Calculated properties

trigonal Cu$_2$Al$_3$ (P-3m1, no. 164), interstitial carbon (C$_{i}$), displacing one Cu atom from its lattice site
functional: r²SCAN
remark: not checked against measurements; a lower pair with a displaced host atom isn't counted
ΔE$_f$ relative to the most stable C site (Cu-rich limit set by E$_f$ = 0 for a native defect): 0.37 eV
ΔE$_f$ relative to the most stable C site (Al-rich limit set by E$_f$ = 0 for a native defect): 0.84 eV
formation energy relative to the most stable C site, at the midpoint of the chemical potential range: 0.60 eV

free-standing (-111) slab of monoclinic (P21/c) HfO$_2$ with 6 cation layers, bare, Ti_Hf doping, 1 per 44 Å² cell, dopants in the first subsurface cation layer
functional: r²SCAN+rVV10
remark: not checked against measurements
mean bond-vector displacement upon doping in cation plane 1 from the face nearest the dopants: 0.05 Å
mean bond-vector displacement upon doping in cation plane 2 from the face nearest the dopants: 0.08 Å
mean bond-vector displacement upon doping in cation plane 3 from the face nearest the dopants: 0.02 Å
mean bond-vector displacement upon doping in cation plane 4 from the face nearest the dopants: 0.01 Å
mean bond-vector displacement upon doping in cation plane 5 from the face nearest the dopants: 0.00 Å
mean bond-vector displacement upon doping in cation plane 6 from the face nearest the dopants: 0.00 Å

Re_4 on monolayer h-BN, most stable 3D or vertical isomer
functional: r²SCAN+rVV10
minimum intra-cluster Re-Re bond length: 2.22 Å
closest contact with a surface N atom: 2.30 Å
Σq_Bader over the cluster atoms: 0.11 e
sum of the Hirshfeld spin moments of the cluster atoms: 1.9 μ_B
adhesion energy from a single-point free-cluster reference at the supported geometry (positive if bound): 1.36 eV

a-HfO$_2$ with each replaced O exchanged for 2 Cl, 2.5 per nm², starting from the bare surface, recoil ejection of HfCl from the surface, outward-normal kick to the whole HfCl group incl. shared ligands, 3 Hf-O, 3 Hf-Cl and 1 Cl-Hf bonds to the surface, Hf 3.63 Å below the highest atom, 1.19 nm² cell, 0 K
functional: r²SCAN molecular dynamics
remark: not checked against measurements; may be off, as the trajectory didn't conserve energy well; it passes close to another atom; a learned potential made the glass; the threshold for a recoil of one of its atoms alone could be quite different
threshold recoil energy for ejection of Hf as HfCl$_4$: 18.8 eV

cyclo[C(CH3)(O)CHCCCH] adsorbed on Rh(100)
functional: RPBE//rev-vdW-DF2
remark: the same calculation in rev-vdW-DF2 missed its lab check
formation energy referenced to gas-phase CH$_4$, H$_2$O and H$_2$: 8.68 eV

c-In$_2$O$_3$, defect pair of a substitutional nitrogen impurity at the oxygen site and a vacancy on the oxygen sublattice (N$_{O}$–V$_{O}$), total magnetic moment 1 μB for q = +2 and 0 μB for q = +1, metastable configuration at q = +2
functional: HISS
remark: one charge is never the lowest (negative U); such values missed their lab check
vertical emission energy for radiative capture of an electron by the defect in charge state +2: 0.72 eV
vertical photoionisation energy for electron release from charge state +1: 3.17 eV

Si, defect pair of a substitutional aluminum impurity and a substitutional zinc impurity (Al$_{Si}$–Zn$_{Si}$), total magnetic moment 1 μB for q = 0 and 0 μB for q = -1
functional: DD-r²SCAN
remark: depends on the cell's size
(0/−) charge transition level above the VBM: 0.20 eV
(0/−) charge transition level below the CBM: 0.95 eV

cubic Mo$_3$Si (Pm-3n, no. 223), substitutional aluminum impurity at the molybdenum site (Al$_{Mo}$)
functional: optB86b-vdW on r²SCAN geometries
remark: not checked against measurements
solution energy of Al relative to bulk Al and bulk Mo: 0.95 eV

OH-terminated amorphous InGaZnO$_4$ (6.9 OH nm⁻²), those unreacted O-H bonds that were held in place (4 per cell) around the step O-GaMe2* + H2O → O-GaMe(OH)* + CH4 (earlier: GaMe3 binds at O-H and loses Me as CH4), 1.2 nm² surface cell
functional: finite-field PBEsol
remark: not checked against measurements; one small patch, and a learned potential made the glass; noisy force constants; each bond is taken as a local mode
total IR int. of their str. modes (before step, out-of-plane E-field): 39 km/mol

low-cristobalite SiO$_2$(101) carrying 4.9 single (Q³) SiOH groups per 100 Å², reaction O-SiH2I* + OH → O-SiHI* + H2O (hydrogen abstraction by a radical; following O-H* + SiH2I2 → O-SiH2I* + HI; the grafted Si is bonded to one O of the surface), cell area 1.63 nm²
functional: HSE06-D3(BJ)//r²SCAN+rVV10 with a CCSD(T) cluster correction
remark: not checked against measurements; no other adsorption site was searched
initial-state adsorption energy ΔE$_{ads}$ (negative if energetically favourable): -0.33 eV

TiN(111)/o-Hf$_{0.5}$Zr$_{0.5}$O$_2$/TiN(111) capacitor with 5.6 excess O atoms/nm², N atom (bonded to 6 Ti at 2.15 to 2.17 Å; 3.0 Å from the defect's centre; 3.5 Å into the electrode from the electrode's outer plane that the polarization points away from) at O on N's site (3.5 Å into the electrode from the electrode's outer plane that the polarization points towards) in a stack
functional: LAK ΔSCF on r²SCAN geometries
remark: atoms' shifts narrowly missed their lab check; one small model of the interface; the oxide has a head-to-head domain wall
N 1s binding energy shift with respect to the same atom without the defect: 0.06 eV

zinc-blende ZnS (F-43m, no. 216), substitutional copper impurity at the zinc site (Cu$_{Zn}$)
functional: DD-RSH-CAM
remark: less sure for a partly filled d or f shell; this method missed its lab check
(0/−) charge transition level above the VBM: 2.31 eV
(0/−) charge transition level below the CBM: 1.79 eV
experimental value: ZnS (zinc blende, F-43m): defect level above the valence band 1.2 eV (for Cu, acceptor)

WC-type TaN, substitutional nickel impurity at the tantalum site (Ni$_{Ta}$)
functional: RPBE
remark: not checked against measurements
P$_{min}$, lowest principal value of the elastic dipole tensor P$_{ij}$ (P > 0 for expansion): -10.5 eV
P$_2$, elastic dipole tensor eigenvalue with P$_1$ ≤ P$_2$ ≤ P$_3$ (positive for expansion): -1.6 eV
largest principal value of the elastic dipole tensor (positive for lattice expansion): -1.6 eV

boron interstitial in amorphous Ti$_{47}$N$_{33}$O$_{20}$, relaxed from the largest voids, site-averaged
functional: RPBE on r²SCAN geometries
remark: the same calculation in r2SCAN missed its lab check; a learned potential made the glass; some hops don't start from their lowest state; single hops understate the barrier to diffusion
min E$_m$ (single hop): 1.06 eV
E$_{sol}$ at the saddle point of the easiest hop, referenced to bulk B: 1.92 eV

gaseous Ru(CH3N(CH3)NH)F4
functional: ωB97M-V//ωB97X-D3(BJ)
remark: spin-contaminated; a ground state's spin is unsure
2S + 1 of the lowest-energy spin state: 2

Ag diffusion along the coincidence interface of Cu(111) with Ta-terminated trigonal Ta2N(0001), matched at 13:9 surface cells, rotated by 13.9°, Ta2N strained by -1.2% and -1.2%
functional: RPBE
remark: the same calculation in r2SCAN missed its lab check; an idealized interface
E$_a$ along [-101], with any defect formation energy included: 1.45 eV
E$_a$ along [1-21], with any defect formation energy included: 1.45 eV
activation energy difference relative to bulk diffusion, along the easiest direction: -0.11 eV
Q$_{gb}$,min − Q$_{bulk}$ + E$_{seg}$: -0.47 eV

hexagonal Ru (P6$_3$/mmc, no. 194), substitutional-interstitial Mn-N pair (Mn on the Ru site), supercell of 96 sites, pair distance 1.90 Å, 2 shared host neighbours, N with 5 neighbouring Ru
functional: r²SCAN
minimum N-Ru distance: 1.99 Å

ZnSe, substitutional carbon impurity at the selenium site (C$_{Se}$), q = -2, n$_{def}$ = 1 × 10²⁰ cm⁻³, no scattering by free carriers
functional: r²SCAN + T-matrix and Boltzmann transport
remark: this method missed its lab check on dopants that give free carriers; the defect's scattering is probably a little low
mode-averaged phonon-defect scattering rate at 0.5 THz with only the interatomic force constants (IFCs) perturbed: 0.027 ns⁻¹
mode-averaged phonon-defect scattering rate at 1 THz with only the interatomic force constants (IFCs) perturbed: 0.54 ns⁻¹
mode-averaged phonon-defect scattering rate at 1.5 THz with only the interatomic force constants (IFCs) perturbed: 6.9 ns⁻¹
mode-averaged phonon-defect scattering rate at 2 THz with only the interatomic force constants (IFCs) perturbed: 54 ns⁻¹
mode-averaged phonon-defect scattering rate at 3 THz with only the interatomic force constants (IFCs) perturbed: 93 ns⁻¹

interstitial H near the interface of Si$_3$N$_4$ on the polar faces of Al$_{0.25}$Ga$_{0.75}$N, 0.1 Å into the amorphous Si3N4 from interface 2, the N face, (000-1), of Al0.25Ga0.75N against Si3N4, bonded to 1 N at charge +1, bonded to 1 Si at charge -1, Fermi level at the VBM of Al0.25Ga0.75N, against H2 molecules
functional: r²SCAN
remark: one site in one model; the H stays a proton, with its electrons on the stack's own atoms; not checked against measurements
formation energy for a defect charge of 0: 0.27 eV

a-Ga-Zn-O (cation ratio Ga:Zn = 1:1), Ga atom (bonded to 4 O; 3.29 Å from the defect) at an O vacancy holding two H (charge 0; as two H on metals; the missing O was bonded to 2 Ga and 1 Zn; nearest metals Ga at 1.7 Å, Ga at 2.9 Å, Ga at 3.1 Å, Zn at 3.6 Å and Ga at 3.7 Å)
functional: HSE06 on r²SCAN geometries
remark: such values missed their lab check; a learned potential made the glass; includes a lasting rearrangement of the glass
nuclear quadrupole coupling constant C_Q of ⁷¹Ga: 13.6 MHz

p(2×2)-O on Ir(111) at a quarter monolayer in fcc hollows, band of the C-H stretch of CH bonded to two C and Ir (the lower in wavenumber of 2 such; one mode per cell) at the reacting site after the step RuCp2 → Ru(C5H5)* + C5H5*, 1.0 nm² surface cell
functional: rev-vdW-DF2
remark: such values missed their lab check in r2SCAN+rVV10; the product may have lower forms
band position (harmonic approximation): 3038 cm⁻¹

amorphous oxide with a metal composition of In:Ga:Zn = 1:1:4, O atom (bonded to 4 Zn; 2.96 Å from the defect) at interstitial H (charge +1; as a hydroxyl; nearest metals Zn at 2.3 Å, Ga at 2.4 Å, Zn at 2.5 Å, Ga at 2.6 Å and Zn at 3.1 Å)
functional: r²SCAN
remark: not checked against measurements; a learned potential made the glass; includes a lasting rearrangement of the glass; without the cell's charged background, about 0.2 eV higher per unit of positive charge; with the core hole its sign may differ
initial-state O 1s core-level shift (CLS) from the mean O binding energy in the defect-free film: 0.07 eV
O 1s BE shift (initial state only, same atom, defective minus pristine): 0.07 eV

MgO, defect pair of a substitutional boron impurity at the magnesium site and a substitutional nitrogen impurity at the oxygen site (B$_{Mg}$–N$_{O}$), spin-1/2 center with charge +1, near-Cs symmetry
functional: HSE06
remark: this charge is never the stable one
total boron spin population: -0.01 electrons
total magnesium spin population: 0.03 electrons
total nitrogen spin population: 0.76 electrons
total oxygen spin population: 0.22 electrons

amorphous oxide with a metal composition of In:Ga:Zn = 1:3:2, O atom (bonded to 1 In, 1 Ga and 1 Zn; 3.76 Å from the defect) at an O vacancy (charge +2; the missing O was bonded to 1 In, 2 Ga and 1 Zn; nearest metals In at 2.1 Å, Zn at 2.3 Å, Ga at 2.4 Å, Ga at 2.4 Å and In at 2.8 Å)
functional: r²SCAN
remark: not checked against measurements; a learned potential made the glass; without the cell's charged background, about 0.2 eV higher per unit of positive charge; with the core hole its sign may differ
initial-state O 1s core-level shift (CLS) from the mean O binding energy in the defect-free film: -0.14 eV
O 1s BE shift (initial state only, same atom, defective minus pristine): 0.09 eV